{"compound": "diffusion of O along the Σ3 (112) symmetric tilt grain boundary with a [1-10] tilt axis in bcc Mo", "method": "PBEsol", "remark": "the same calculation in r2SCAN missed its lab check; the path in the bulk is nearly flat, and its top is unsure", "activation energy in the easiest direction minus the bulk's [eV]": 0.91, "activation energy in the easiest direction minus the bulk's, plus the segregation energy [eV]": -0.61}
{"compound": "in-plane Ru diffusion at the Ir(111)/TiN(111) coincidence interface (Ti-terminated TiN)", "system": "matched at 16:13 surface cells, rotated by 13.9°, TiN strained by 0.8% and 0.8%", "method": "r2SCAN", "remark": "this method missed its lab check; an idealized interface; metastable, as the host can rebuild around the defect; not relaxed in its magnetic state", "activation energy in the easiest direction minus the bulk's [eV]": -0.35, "activation energy in the easiest direction minus the bulk's, plus the segregation energy [eV]": -0.31}
{"compound": "Y diffusion along the coincidence interface of Rh(111) with O-terminated α-quartz SiO2(0001)", "system": "matched at 13:4 surface cells, rotated by 13.9°, SiO2 strained by -1.5% and -1.5%", "method": "PBEsol", "remark": "the same calculation in r2SCAN missed its lab check; an idealized interface; metastable, as the host can rebuild around the defect; the defect probably lies lower away from the interface", "activation energy in the easiest direction minus the bulk's [eV]": 0.27, "activation energy in the easiest direction minus the bulk's, plus the segregation energy [eV]": -4.66}
{"compound": "Ru diffusion along the coincidence-site-lattice interface between Rh(111) and Ta-terminated WC-structured TaN(0001)", "system": "matched at 16:13 surface cells, rotated by 13.9°, TaN strained by 1.5% and 1.5%", "method": "RPBE", "remark": "the same calculation in r2SCAN missed its lab check; an idealized interface; not relaxed in its magnetic state", "activation energy in the easiest direction minus the bulk's [eV]": -0.97, "activation energy in the easiest direction minus the bulk's, plus the segregation energy [eV]": -0.90}
{"compound": "Al diffusion along the Cu(111)/Ti(0001) coincidence interface", "system": "matched at 4:3 surface cells, rotated by 30°, Ti strained by -0.6% and -0.6%", "method": "PBEsol", "remark": "the same calculation in r2SCAN missed its lab check; an idealized interface; may depend on the cell's width", "activation energy in the easiest direction minus the bulk's [eV]": -0.41, "activation energy in the easiest direction minus the bulk's, plus the segregation energy [eV]": -0.42}
{"compound": "in-plane F diffusion at the Cu(111)/TiN(111) coincidence interface (N-terminated TiN)", "system": "matched at 4:3 surface cells, rotated by 30°, TiN strained by -2.4% and -2.4%", "method": "r2SCAN", "remark": "this method missed its lab check; an idealized interface; some host atoms leave their sites in the lowest form", "activation energy in the easiest direction minus the bulk's [eV]": -0.41, "activation energy in the easiest direction minus the bulk's, plus the segregation energy [eV]": -1.28}
{"compound": "Cl diffusion along the Σ5 (001) twist grain boundary in fcc Rh", "method": "RPBE", "remark": "the same calculation in r2SCAN missed its lab check; may depend on the cell's width", "activation energy in the easiest direction minus the bulk's [eV]": -0.97, "activation energy in the easiest direction minus the bulk's, plus the segregation energy [eV]": -2.34}
{"compound": "Si self-diffusion along the Σ5 (310)[001] symmetric tilt grain boundary in diamond-cubic Si", "system": "charge 0", "method": "DD-PBE0", "remark": "not checked against measurements; not relaxed in its magnetic state; a lower path may exist", "activation energy in the easiest direction minus the bulk's [eV]": -1.08}
{"compound": "S diffusion along the Cu(111)/Si-terminated 3C-SiC(111) coincidence interface", "system": "matched at 13:9 surface cells, rotated by 13.9°, SiC strained by -1.4% and -1.4%", "method": "RPBE", "remark": "the same calculation in r2SCAN missed its lab check; an idealized interface; may depend on the cell's width", "activation energy in the easiest direction minus the bulk's [eV]": 0.61, "activation energy in the easiest direction minus the bulk's, plus the segregation energy [eV]": -0.66}